{"compound": "hexagonal zinc", "space_group": "P63/mmc", "system": "four-layer cubic inclusion on (0001), both faces together", "method": "RPBE on r²SCAN geometries", "remark": "not checked against measurements", "fault energy per unit area [mJ/m²]": 179}
{"compound": "hexagonal gallium nitride", "space_group": "P63mc", "system": "I2-type BSF on (0001), with 2×10²⁰ free holes per cm³", "method": "r²SCAN", "remark": "not checked against measurements", "fault energy per unit area [mJ/m²]": 51.6}
{"compound": "cubic indium phosphide", "space_group": "F-43m", "system": "anti-phase boundary on the (112) plane, after sliding sideways from the ideal structure, mean of two inequivalent boundaries", "method": "HSE06 on r²SCAN geometries", "remark": "not checked against measurements; the two boundaries charge each other, so it depends on their spacing", "fault energy per unit area [mJ/m²]": 770}
{"compound": "hexagonal zirconium", "space_group": "P63/mmc", "system": "(0001) I1 intrinsic stacking fault, under 2% compressive biaxial strain in the plane", "method": "PBEsol on r²SCAN geometries", "remark": "not checked against measurements", "fault energy per unit area [mJ/m²]": 147}
{"compound": "cubic aluminum antimonide", "space_group": "F-43m", "system": "(111) ESF", "method": "r²SCAN", "remark": "not checked against measurements", "fault energy per unit area [mJ/m²]": 27.0, "unrelaxed fault energy [mJ/m²]": 28.0}
{"compound": "Hf", "space_group": "P63/mmc", "system": "coherent twin boundary on (10-11)", "method": "PBEsol on r²SCAN geometries", "remark": "not checked against measurements", "fault energy per unit area [mJ/m²]": 165}
{"compound": "intrinsic (111) fault in a sphalerite-structure InP0.75As0.25 random alloy", "system": "without segregation", "method": "PBEsol on r²SCAN geometries", "remark": "the same calculation in r2SCAN missed its lab check", "stacking-fault energy γSF [mJ/m²]": 21.1}
{"compound": "cubic silicon carbide", "space_group": "F-43m", "system": "(111) ISF, under 3% compressive strain along the plane's normal, counting the work against that constant stress", "method": "LDA on r²SCAN geometries", "remark": "not checked against measurements", "fault energy per unit area [mJ/m²]": 27.1}
{"compound": "cubic zinc selenide", "space_group": "F-43m", "system": "embedded four-layer slab with hexagonal stacking on (111), both faces together", "method": "PBEsol on r²SCAN geometries", "remark": "not checked against measurements", "fault energy per unit area [mJ/m²]": 39.8}
{"compound": "intrinsic (111) fault in a sphalerite-structure InP0.25As0.75 random alloy", "system": "without segregation", "method": "r²SCAN", "remark": "this method missed its lab check", "stacking-fault energy γSF [mJ/m²]": 26.1}
{"compound": "hexagonal cadmium", "space_group": "P63/mmc", "system": "(0001) I1 intrinsic stacking fault", "method": "r²SCAN", "remark": "not checked against measurements", "fault energy per unit area [mJ/m²]": 27.8, "unrelaxed fault energy [mJ/m²]": 26.2}
{"compound": "cubic zinc telluride", "space_group": "F-43m", "system": "CTB on (111), a rotation twin, with 10×10²⁰ free holes per cm³", "method": "PBEsol on r²SCAN geometries", "remark": "not checked against measurements", "fault energy per unit area [mJ/m²]": 11.0}